InTaS2Se2 [P21/c], (001) surface, 6.3 Å film | r2SCAN | surface energy γ 0.23 J/m²
TiMoFe2 [P4/mmm, #123] | LDA (remark: doubtful: it includes the strain energy of another functional's geometry) | enthalpy of formation -0.14 eV per atom
scheelite LaNbO4, (001) surface plane, film 8.6 angstroms in thickness | PBE | ionization energy 6.84 eV
ε-GaSe, H_i[0] center, 32 atoms per supercell | HSEsol (remark: doubtful) | cell spin magnetic moment 0.500 μB | maximum local spin moment 0.123 μB
Pd3Zn [P63/mmc, #194], V_Pd[0] center, 24 atoms per supercell | PBE (remark: doubtful) | DOS within ~0.4 eV of EF 0.793 states/eV per atom
CsSnI2Cl [P4/mmm] | optB88-vdW | electron band mass 0.12 mₑ
V2Co2SnSi [P-4m2, #115] | GW (G0W0@PBE) | calculated VBM–CBM gap 0.62 eV
NbWGe2Si2 [C2/m, #12], (100) surface plane, film 16.3 angstroms in thickness | PBEsol | DOS within ~0.2 eV of EF 0.468 states/eV per atom
WMo [Imma, #74], (010) surface plane, film 6.7 angstroms in thickness | PBEsol | DOS within ~0.2 eV of EF 0.833 states/eV per atom
ThGe2, thin film exposing the (001) face, thickness ≈ 10 Å, Zr substituted for the outermost Th | PBEsol | average nearest-neighbor distance 2.695 angstrom | thickness excluding van der Waals radii 8.045 angstrom | shortest interatomic distance between a substituted site and the remainder of the film 2.771 angstrom
In3Ga3As5Sb [P3m1, #156], Ge_As center (site 1 of 5), site fraction 1/20 | PBEsol (remark: doubtful: the moment doesn't fit the electron count, so bands are partly filled on this k-mesh) | cell spin magnetic moment 0.713 μB | maximum local spin moment 0.053 μB
Cu3Al4 [C2/m, #12], Cd_Al center (next to 5 Al and 7 Cu), site fraction 1/20 | PBE | lattice parameter along the a axis 8.793 angstrom | lattice parameter b 2.888 angstrom | unit cell dimension c 7.937 angstrom | average nearest-neighbor distance at the 12-coordinate dopant site 2.802 angstrom | volume change per atom 1.108 %
Ba2ScTaS6 [R-3, #148], (11-20) surface plane, film 14.1 angstroms in thickness | HSE06 | calculated VBM–CBM gap 1.71 eV
GeBiSbTe4 [R3m, #160], freestanding sheet, 1-layer | LDA (remark: doubtful) | ionization energy 5.38 eV
Co9Cu [Amm2, #38], (010) surface plane, film 6.3 angstroms in thickness | EAM (force field) | surface energy γ 2.31 J/m²
Ag2Al3 [C2/m] | PBE | lattice parameter along the a axis 8.737 angstrom | lattice parameter b 3.953 angstrom | unit cell dimension c 6.295 angstrom | volumetric mass density 5.722 g/cm^3 | average nearest-neighbor distance 2.689 angstrom | β angle of the conventional unit cell 127.6 degrees